Calculated properties

* germanium (space group Fd-3m) with a substitutional zinc concentration of 1.4×10²¹ atoms/cm³ (3.12 at.%), periodic dopants in charge state q = 0, undoped lattice parameters from r2SCAN, w/o SOC, CB edge taken as E_c(L): TASK on r²SCAN geometries (remark: the same calculation in HSE06 missed its lab check) optical band gap widening (undoped host, same hole concentration, jellium background) 1.373 eV, hole optical mass in the jellium-doped pure host at equal carrier density 0.345 m0, unscreened ħω_p (undoped host, same hole concentration in jellium) 3.31 eV
* γ-InSe (R3m) doped with Zn on 6.25% of the In sites (1.1×10²¹ cm⁻³), bulk, neutral dopants in a periodic supercell, site with 3 Se and 1 In neighbors below the layer midplane (along z), pristine r2SCAN+rVV10 lattice constants, 3m site symmetry, SOC neglected: r²SCAN on r²SCAN+rVV10 geometries (remark: the same calculation in HSE06 missed its lab check; another form is close in energy, and other methods may prefer it) optical band gap widening 0.635 eV
* bulk InSb (F-43m) in which 3.12% of the indium sites are occupied by calcium (impurity density 4.5×10²⁰ cm⁻³), periodically repeated neutral impurity, at the pure host's r2SCAN+rVV10 lattice constants, SOC not included: TASK on r²SCAN geometries (remark: the same calculation in HSE06 missed its lab check) optical band gap widening 0.476 eV, optical (conductivity) effective mass of holes 0.416 m0, unscreened plasma frequency 1.22 eV
* bulk CdTe (F-43m) in which 6.25% of the cadmium sites are occupied by aluminum (impurity density 9.0×10²⁰ cm⁻³), periodically repeated neutral impurity, at the pure host's r2SCAN+rVV10 lattice constants, SOC not included: TASK on r²SCAN geometries (remark: the same calculation in HSE06 missed its lab check; the sampled k-points may miss some valleys) optical gap widening in a charged cell of the undoped host with as many extra electrons and a uniform positive background 1.104 eV, electron optical mass in the jellium-doped pure host at equal carrier density 0.416 m0, unscreened ħω_p (undoped host, same electron count, jellium background) 1.73 eV
* germanium (space group Fd-3m) with a substitutional cadmium concentration of 1.4×10²¹ atoms/cm³ (3.12 at.%), periodic dopants in charge state q = 0, undoped lattice parameters from r2SCAN, w/o SOC, CB edge taken as E_c(L): HSE06 on r²SCAN geometries (remark: this method missed its lab check) optical band gap widening (undoped host, same hole concentration, jellium background) 1.225 eV, hole optical mass in the jellium-doped pure host at equal carrier density 0.357 m0, unscreened ħω_p (undoped host, same hole concentration in jellium) 3.25 eV
* InGaZnO4 (R3m) with B on 11.1% of the Zn sites (1.4×10²¹ cm⁻³), crystal with Ga and Zn in separate layers, periodic array of neutral dopants, at the undoped r2SCAN lattice, site symmetry m, no spin-orbit coupling: TASK on r²SCAN geometries (remark: the same calculation in HSE06 missed its lab check; another form is close in energy, and other methods may prefer it) Burstein–Moss shift ΔE_BM (undoped host, rigid bands, same electron concentration) 1.265 eV, electron optical mass (pristine host, rigid-band model, same carrier concentration) 0.476 m0, unscreened plasma energy of the undoped host in the rigid-band approximation at the same electron concentration 1.99 eV
* In2O3 (Ia-3) doped with antimony to 4.8×10²⁰ cm⁻³ (1.56% of the indium sites), neutral dopants periodically arranged on sites with 6-fold oxygen coordination, undoped lattice constants from r2SCAN, SOC omitted: r2SCAN (remark: the same calculation in HSE06 missed its lab check) Burstein–Moss shift ΔE_BM (undoped host, rigid bands, same electron concentration) 1.221 eV, electron optical mass (pristine host, rigid-band model, same carrier concentration) 0.389 m0, unscreened plasma energy of the undoped host in the rigid-band approximation at the same electron concentration 1.84 eV
* Zn-doped GaSb (F-43m, 6.25% of Ga sites substituted, 1.1×10²¹ cm⁻³), periodically repeated neutral impurity, at the pure host's r2SCAN+rVV10 lattice constants, SOC not included: HSE06 on r²SCAN geometries (remark: this method missed its lab check) BM shift (undoped host, RBA, same hole density p) 0.694 eV, Drude effective mass for an equal density of holes in the rigid bands of the undoped host 0.349 m0, bare plasma energy for the same number of holes in the rigid bands of the undoped host 2.08 eV